{"compound": "hexagonal EuCuSb (europium copper antimonide)", "space_group": "P6_3/mmc, #194", "system": "neutral Cu on the Sb site (Cu_Sb), 24-atom cell, chemical potentials of the pure elements", "method": "hybrid DFT (HSE06)", "remark": "doubtful: it includes the strain energy of another functional's geometry", "energy of formation [eV]": 2.96}
{"compound": "triclinic ordered Cd0.75Hg0.25S", "space_group": "P1, #1", "system": "neutral Cd vacancy (V_Cd) (site 6 of 6), 32-atom cell, chemical potentials of the pure elements", "method": "DFT (PBEsol)", "energy of formation [eV]": 3.87}
{"compound": "monoclinic Al6As2P3Sb", "space_group": "Cm, #8", "system": "neutral As on the P site (As_P) (site 1 of 3), 36-atom cell, chemical potentials of the pure elements", "method": "DFT (r2SCAN)", "energy of formation [eV]": 0.16}
{"compound": "orthorhombic ordered Ta0.1875Nb0.8125", "space_group": "Amm2, #38", "system": "neutral Nb on the Ta site (Nb_Ta) (next to 6 Nb and 2 Ta), 32-atom cell, Ta-rich growth conditions", "method": "hybrid DFT (HSE06)", "remark": "doubtful: it includes the strain energy of another functional's geometry", "energy of formation [eV]": -0.01}
{"compound": "rhombohedral Ca4MgSe5 (calcium magnesium selenide)", "space_group": "R-3m, #166", "system": "neutral Se interstitial (Se_i), 40-atom cell, chemical potentials of the pure elements", "method": "r2SCAN+D3(BJ)-ATM+SOC", "remark": "doubtful: it includes the strain energy of another functional's geometry", "energy of formation [eV]": 1.78}
{"compound": "cubic SrAu4Sn intermetallic", "space_group": "F-43m, #216", "system": "neutral Au on the Sn site (Au_Sn), 24-atom cell, chemical potentials of the pure elements", "method": "MACE-MPA-0 (machine-learned potential)", "energy of formation [eV]": -0.06}
{"compound": "orthorhombic Mg2Zn5Te7 (magnesium zinc telluride)", "space_group": "Imm2, #44", "system": "neutral Mg on the Te site (Mg_Te) (site 4 of 4), 28-atom cell, chemical potentials of the pure elements", "method": "DFT (r2SCAN)", "energy of formation [eV]": 3.59}
{"compound": "AsS2", "system": "neutral S vacancy (V_S) (next to 1 S) in a sheet, 30-atom cell, S-rich growth conditions", "method": "vdW-DF-C09", "remark": "doubtful: it includes the strain energy of another functional's geometry", "energy of formation [eV]": 0.80}
{"compound": "RuAl12", "space_group": "Im-3", "system": "neutral Ru-on-Al antisite, 26-atom cell, Al-rich", "method": "r2SCAN+rVV10+SOC", "remark": "doubtful: it includes the strain energy of another functional's geometry", "energy of formation [eV]": 1.48}
{"compound": "rhombohedral Ca3LaAl8 intermetallic", "space_group": "R3m, #160", "system": "neutral Al vacancy (V_Al) (site 2 of 4), 48-atom cell, chemical potentials of the pure elements", "method": "PET-OMat-S (machine-learned potential)", "energy of formation [eV]": 1.34}
{"compound": "monoclinic As2BiLa4Se", "space_group": "P2/m, #10", "system": "neutral As on the Se site (As_Se), 32-atom cell, chemical potentials of the pure elements", "method": "OFR2", "remark": "doubtful: it includes the strain energy of another functional's geometry", "energy of formation [eV]": 0.99}
{"compound": "trigonal ordered Cs0.5Rb0.5Cd0.5Hg0.5Sb", "space_group": "P3m1, #156", "system": "neutral H interstitial (H_i), 24-atom cell, chemical potentials of the pure elements", "method": "SevenNet-0 (machine-learned potential)", "energy of formation [eV]": 0.10}
{"compound": "tetragonal Y2FeCo3Si4 (yttrium iron cobalt silicide)", "space_group": "P-4m2, #115", "system": "neutral Si vacancy (V_Si) (next to 2 Co, 2 Fe and 1 Si), 40-atom cell, chemical potentials of the pure elements", "method": "DFT (PBEsol)", "energy of formation [eV]": 4.24}
{"compound": "trigonal SrLaIr intermetallic", "space_group": "P3m1, #156", "system": "neutral La on the Ir site (La_Ir), 27-atom cell, chemical potentials of the pure elements", "method": "DFT (r2SCAN)", "energy of formation [eV]": 2.11}
{"compound": "rhombohedral Ca4HfNb3N8 (calcium hafnium niobium nitride)", "space_group": "R-3m, #166", "system": "neutral N vacancy (V_N) (next to 3 Ca and 3 Nb), 32-atom cell, chemical potentials of the pure elements", "method": "r2SCAN+SOC", "remark": "doubtful: it includes the strain energy of another functional's geometry", "energy of formation [eV]": 3.41}
{"compound": "orthorhombic Ga2O8SbTa", "space_group": "Cmmm, #65", "system": "neutral O vacancy (V_O) (next to 2 Ga and 1 Ta), 24-atom cell, chemical potentials of the pure elements", "method": "DFT (PBEsol)", "energy of formation [eV]": 4.74}